Calculated properties

crystal & method & remark & result \\
\hline
P-62m SrP(10-10) on P31c Ge3N4(10-10) & r2SCAN+rVV10 with HSE06 band edges & - & valence offset (film less substrate) 2.52 eV; conduction offset (film less substrate) -0.17 eV \\
amorphous Ca0.9Si0.1O1.1 on GaN & dielectric-dependent PBE0 & a learned potential made the glass & computed insulator gap 5.271 eV \\
Re(0001)/Ta2Si(112) (CuAl2 structure) interface & r2SCAN+rVV10 & - & work of separation 4.80 J/m²; work of adhesion (at most twice the metal's surface energy) 4.80 J/m²; contact angle 60 degrees; spacing 2.04 Å \\
InP0.375As0.625/Ga0.5In0.5As, (001) orientation, at the in-plane lattice constant of InP & HSE06+SOC & - & electron barrier from the first layer into the second 0.004 eV; hole barrier from the first layer into the second -0.049 eV; computed first layer's gap 0.697 eV; computed second layer's gap 0.652 eV \\